First-principles data

Within EV93, PdPtCo2Ge2 (P4mm) is found to have a density of states within about 0.4 eV of the Fermi energy of 0.884 states/eV per atom, a DOS spin polarization near EF of -57.77 % and a max. atomic spin moment ms of 0.696 μ_B.
barium disilicide (No. 12) was studied in PBEsol (remark: doubtful: the average over energy may be far from the value at the Fermi level itself, and can even change the other way), where its density of states within about 0.4 eV of the Fermi energy equals 0.417 states/eV per atom.
Within PBEsol, Hf3GaN2 (No. 194) is found to have a density of states within about 0.4 eV of the Fermi energy of 0.376 states/eV per atom.
Within rVV10, the neutral Se_i defect in Mo3VS5Se3 (No. 156) (simulation box of 36 atoms) is found to have a density of states within about 0.4 eV of the Fermi energy of 0.204 states/eV per atom, a DOS spin polarization near EF of -21.03 %, a net spin magnetization integrated over the cell of 2.162 μ_B and a max. atomic spin moment ms of 0.612 μ_B.
Ti2Nb4Co7 (No. 160) was studied in r²SCAN+rVV10, where its density of states within about 0.4 eV of the Fermi energy equals 1.064 states/eV per atom, its DOS spin polarization near EF equals -5.05 % and its max. atomic spin moment ms equals 1.821 μ_B.
Y2PTe (R3m) was studied in r²SCAN+SOC, where its density of states within about 0.4 eV of the Fermi energy equals 0.419 states/eV per atom.
Within OFR2, a neutral Ti vacancy (site 2 of 3) in Ti3MoNi4Si4 (Pm) (24-atom cell) is found to have a density of states within about 0.4 eV of the Fermi energy of 0.571 states/eV per atom.
Within HSE06, TiV3C2Ge2 (P3m1) is found to have a density of states within about 0.4 eV of the Fermi energy of 0.397 states/eV per atom.